Computed values

Compound; System; Theory; Remark; O 1s core ionization energy (relative to the vacuum level of the surface with no adsorbate, calibrated using one experimental peak) [eV]; O 1s core-level shift with respect to the substrate line [eV]; Initial-state contribution to the O 1s core-level shift relative to the substrate peak [eV]; Final-state contribution to the O 1s core-level shift relative to the substrate peak [eV]
surface of dried amorphous SiO2, with exposed Si atoms under strain and 1.4 free OH per square nanometre; "O atom (bonded to C and Hf, and to Si of the surface; O-C 1.44 Å, O-Hf 2.14 Å, O-surface Si 1.75 Å) of intact adsorbed Hf(OMe)4, adsorption density 0.69 nm⁻²"; r2SCAN ΔSCF on r2SCAN+rVV10 geometries; "its lab check passed, but had no case like this; one small patch, and a learned potential made the glass; the surface is metastable, as it has a lower form; at best metastable, as a reacted form is lower"; 539.39; 1.22; 1.51; -0.29